First-principles data

Crystal; Symmetry; Case; Method; Remark; Result; experiment
Ag5CuSn2; #25; -2.4% uniaxial strain along [100]; DFT-PBE; -; calculated band gap 0.0 eV; -
Hf3InN4; Pm-3m; -; DFT-PBE; -; volume 12 Å³ per atom; -
PbSnCl6; #146; -; PBE+D3(BJ); -; static dielectric constant 9; -
SrPbTi2O6; #44; -; DFT (r2SCAN); doubtful; hole mass (harmonic mean over directions) 1.046 m_e; -
SnGe3S4; #12; -3% biaxial strain in the (001) plane; DFT-PBEsol; -; "energy relative to the unstrained cell 13.31 meV/atom; mean in-plane stress, positive in tension -3.142 GPa"; -
Li4TaCo3O8; R-3m; -; RPBE; -; largest spin moment on one atom 2.676 μB; -
IrPS; #31; -; DFT (LDA); -; "lattice constant a 3.602 Å; lattice constant b 4.524 Å; lattice constant c 5.626 Å; density 9.246 g/cm³; mean distance to the nearest neighbour 2.234 Å"; IrPS (pyrite type): density 9.4 g/cm³ (298 K, X-ray density)
S; Pbam; +1% uniaxial strain along [001]; DFT (LDA); -; "density of states within about 0.2 eV of the Fermi level 0.471 states/eV per atom; mean Fermi velocity 8.007 10⁵ m/s; uniaxial stress, positive in tension 2.240 GPa"; -
Sr2RuNbO6; #123; -; DFT (LDA); -; calculated band gap 0.0 eV; -
AgCu2Au; #156; +2.4% biaxial strain in the (10-10) plane; revPBE; -; "density of states within about 0.2 eV of the Fermi level 0.308 states/eV per atom; mean Fermi velocity 11.04 10⁵ m/s; mean in-plane stress, positive in tension 3.197 GPa"; -
SrCaFe2O6; #123; -; DFT-PBEsol; -; "density of states within about 0.2 eV of the Fermi level 0.201 states/eV per atom; spin polarisation near the Fermi level -26.08 %; largest spin moment on one atom 2.930 μB"; -
Mn2SeTe; #160; -; TPSS; "not the ground state; doubtful: it includes the strain energy of another functional's geometry"; formation energy -0.2 eV per atom; -